Calculated properties

When an O atom (bonded to 1 In, 1 Ga and 1 Zn; to 1 In, 2 Ga and 1 Zn without the defect; 2.59 Å from the defect) at interstitial H (charge -1; as a hydroxyl; nearest metals Ga at 2.4 Å, Ga at 2.4 Å, Zn at 2.5 Å, In at 3.1 Å and In at 3.2 Å) in amorphous InGaZnO4 (cooled at 3 K/ps) is calculated with LAK on r²SCAN geometries (remark: such values missed their lab check; a learned potential made the glass; metals trap two of the electrons, and in HSE06 such forms are almost never as stable as charge +1; includes a lasting rearrangement of the glass), the quadrupole coupling C_Q of ¹⁷O is 4.56 MHz.